Simulation summary

We ran GW (G0W0 from PBE) on PbFCl-type OSZr (+1.5% (001) biaxial strain) and found that its theoretical VBM–CBM gap is 1.76 eV. We ran DFT (LDA) on orthorhombic In2AlN3 (indium aluminum nitride) in Immm, No. 71 and found that its theoretical VBM–CBM gap is 0.95 eV. When W2S3Te in Pmc21 (-3.6% uniaxial strain along [100]) is calculated with GW (G0W0 from PBEsol), the theoretical VBM–CBM gap is 1.13 eV. When hexagonal ZrC (zirconium carbide) in P63mc, No. 186 is calculated with DFT-r2SCAN, the theoretical VBM–CBM gap is 0.00 eV. We ran vdW-DF on 24R-CSi (+1% (0001) biaxial strain) and found that its theoretical VBM–CBM gap is 1.96 eV. When unstrained CSi (24R, R3m) is measured, the band gap is 2.73 eV (indirect, exciton energy gap (exciton binding energy not added), low temperature, optical absorption and luminescence). We ran DFT-PBEsol on rhombohedral CdGeHfO6Zn in R3, No. 146 ((0001)-plane biaxial strain: +2.25%, cell clamped out of plane) and found that its theoretical VBM–CBM gap is 1.95 eV. When TiCo in P4/nmm is calculated with rSCAN, the theoretical VBM–CBM gap is 0.00 eV. Experiment gives TiCo (Pm-3m) a band gap of 0 eV (a metal, no gap). We ran HSE06@PBE on rhombohedral CdSeTeZn in R3m, No. 160 (+2.4% [1-100]/[0001] shear strain) and found that its theoretical VBM–CBM gap is 1.53 eV.